{"formula": "HfZrO4", "sg": "Pc", "case": "Al on Zr's site next to W on Hf's site, polar orthorhombic phase, Hf and Zr in alternate (001) planes, charge +2, spin 1/2, about C1 symmetry, nucleus: W with 7 O at 1.83 to 2.20 Å, part of the defect, 3.27 Å from the atom with the most spin", "xc": "r2SCAN on HSE06 geometries", "remark": "transition-metal guests' couplings missed their lab check; the isotropic part lacks core polarization; in a test radical the isotropic part was over 25% off the all-electron value", "axial part b of the tungsten-183 hyperfine interaction (A∥ = a_iso + 2b) [MHz]": 0.21}
{"formula": "monoclinic hafnia", "case": "Sn–W complex (Sn_{Hf}–W_{Hf}), charge -1, spin 1/2, about C1 symmetry, nucleus: W with 7 O at 2.03 to 2.18 Å, part of the defect and with the most spin", "xc": "r2SCAN on HSE06 geometries", "remark": "transition-metal guests' couplings missed their lab check; this charge is never the stable one; may be spin-contaminated; the orbital term is left out, and may be large; the isotropic part lacks core polarization; in a test radical the isotropic part was over 25% off the all-electron value", "axial part b of the tungsten-183 hyperfine interaction (A∥ = a_iso + 2b) [MHz]": 15.7}
{"formula": "rutile titania", "case": "W replacing Ti, charge 0, spin 1, about Cs symmetry, nucleus: W with 6 O at 1.87 to 1.99 Å, part of the defect, 3.61 Å from the atom with the most spin", "xc": "r2SCAN on HSE06 geometries", "remark": "transition-metal guests' couplings missed their lab check; the orbital term is left out, and may be large; the isotropic part lacks core polarization; in a test radical the isotropic part was over 25% off the all-electron value", "axial part b of the tungsten-183 hyperfine interaction (A∥ = a_iso + 2b) [MHz]": -10.5}